Computed values

Within r2SCAN ΔSCF, an O atom (neighbours Ga at 2.04 Å (which has 5 O), In at 2.08 Å (5 O), In at 2.09 Å (5 O), Zn at 2.26 Å (5 O); 2.48 Å from the defect) at interstitial H (charge -1; as H on metal; nearest metals Zn at 1.6 Å, Ga at 1.8 Å, Ga at 2.7 Å, In at 3.1 Å and Ga at 3.3 Å) in non-crystalline InGaZnO4 (remark: not checked against measurements; a learned potential made the glass; usually not the lowest form at this charge; without the cell's charged background, about 0.2 eV higher per unit of positive charge) is found to have an O 1s core-level shift (CLS) from the mean O binding energy in the pristine film of -0.38 eV.
Within PBE0-D3(BJ)//ωB97X-D3(BJ), the removal of one hydrogen atom from an isolated C2H5Cl molecule to leave CH2ClCH2 (parent molecule: chloroethane) (remark: not checked against measurements) is found to have a bond dissociation energy at 0 K of 4.14 eV.